First-principles data

GFN1-xTB (tight binding) gives Al3P2As (Imm2) (biaxially strained by +1.5% in the (100) plane) a ΔE vs. the undeformed cell of 4.080 meV atom⁻¹ and a mean in-plane stress σ_∥ (positive = tensile) of 1.995 GPa.